| Formula | Symmetry | Case | Method | Remark | Theoretical strength in shear τ$_{th}$ (first local maximum of the Cauchy stress) [GPa] | Ideal-strength-to-shear-modulus ratio |
|---|---|---|---|---|---|---|
| Fe | Im$\bar{3}$m, No. 229 | fully relaxed (110)[001] shear deformation | DFT-PBEsol | this method missed its lab check; functionals differ widely for this metal; in PBEsol an instability sets in before the peak | 20.0 | 0.149 |